{"compound": "Te_S defect in a free-standing 2H-MoS2 monolayer", "method": "rev-vdW-DF2", "stable charge state at midgap Fermi level [e]": 0.00}
{"compound": "single-atom O adsorbate on free-standing puckered SnS monolayer", "method": "r²SCAN+rVV10", "stable charge state at midgap Fermi level [e]": 0.00}